Computed values

Calculations on BaRh₃Cd₂ (P6/mmm) with PBEsol (remark: without LO-TO splitting) yield a top zone-centre optical mode of 239 cm-1.